When a sheet of VPtSe2Te2 is calculated with GGA-PBEsol (remark: doubtful), the work function is 4.4 eV. When a 2D form of GeSeTe (in-plane strain: +1%, biaxial) is calculated with HSE, the work function is 5.5 eV. We ran WC on a 2D form of molybdenum rhenium selenide MoReSe4 (+0.5% uniaxial strain along the shortest lattice vector) and found that its work function is 4.5 eV. We ran r²SCAN on a 2D form of niobium sulfide NbS2 (uniaxial ΔL/L_0 = +1% along the in-plane direction orthogonal to a shortest lattice vector) and found that its work function is 5.4 eV. When a 2D form of chromium telluride CrTe2 is calculated with GGA-PBEsol, the work function is 5.1 eV. We ran DFT-LDA on a 2D form of ZrHfS2Te2 (uniaxial ΔL/L_0 = +0.5% along the in-plane direction orthogonal to a shortest lattice vector) and found that its work function is 5.3 eV. We ran optB88-vdW on a 2D form of CoFePI (remark: doubtful) and found that its work function is 3.2 eV. We ran DFT-LDA on a sheet of SnSeTe (+1% biaxial strain in its plane) and found that its work function is 5.5 eV.